DFT results

Calculations on Fe substituting for Co in Hf3RhCo2 [P4/mmm] (1 in 8) with r2SCAN (remark: doubtful) yield a net spin moment of the cell of 9.239 μB and a largest spin moment on one atom of 1.433 μB.

Calculations on a neutral vacancy on the nitrogen sublattice (next to 1 Nb, 1 Ta and 4 Ti) in TiTaNb2N4 [P4mm] (32 atoms per supercell, pure elements as reference) with r2SCAN+SOC yield a defect formation energy of 2.65 eV.

With MACE-MPA-0 (machine-learned potential), we obtain for Na2TaVSe4 (11-20) [P-6m2] (slab thickness = 5.2 Å) a surface energy of 0.51 J/m².

Calculations on RuCo4Ag3 [P1] with HSE06 yield a density of states within about 0.4 eV of the Fermi level of 0.360 states/eV per atom, a spin polarisation near the Fermi level of -15.84 % and a largest spin moment on one atom of 2.133 μB.

With HSE06, we obtain for a neutral vacancy on the tantalum sublattice in Ta2Mo2C3 [P-1] (28 atoms per supercell, pure elements as reference) (remark: doubtful: it includes the strain energy of another functional's geometry) a defect formation energy of 4.00 eV.

With PBEsol, we obtain for V2GaC MAX phase (11-20) (slab thickness = 5.8 Å) a surface energy of 2.96 J/m².

With HISS, we obtain for EuIrAl4Si2 [P4/mmm] a density of states within about 0.4 eV of the Fermi level of 0.189 states/eV per atom, a spin polarisation near the Fermi level of 5.45 % and a largest spin moment on one atom of 6.949 μB.

Calculations on a substitutional yttrium impurity at the strontium site (site 1 of 2) in Ba7Sr4Ca [P-3m1] (1/16 substitution) with PBEsol (remark: doubtful: the moment doesn't fit the electron count, so bands are partly filled on this k-mesh) yield a net spin moment of the cell of 0.829 μB and a largest spin moment on one atom of 0.080 μB.

Calculations on the (100) surface of Pd3Sn [I4/mmm] (8.1 Å film) with rev-vdW-DF2 yield a work function of 4.86 eV.

With PBEsol, we obtain for a slab model of the (100) surface of CaFeC (thickness ≈ 12 Å, indices referred to the ordered cell) a lattice constant a of 3.424 Å, a lattice constant b of 7.979 Å, a mean distance to the nearest neighbour of 2.178 Å and a height between the outermost atoms of 10.30 Å.

Calculations on FrLiMgTe2 (100) [I-4m2] (slab thickness = 11.5 Å) with r2SCAN+D3(BJ)-ATM (remark: doubtful: the cells may differ in a second way, such as a distortion that only some of them made, so their differences needn't come from the stated change) yield an ionization potential of 4.53 eV.

With r2SCAN+rVV10, we obtain for neutral tin on the gold site in Pd2AuSn4 [R-3m] (supercell of 28 atoms) a density of states within about 0.4 eV of the Fermi level of 0.335 states/eV per atom.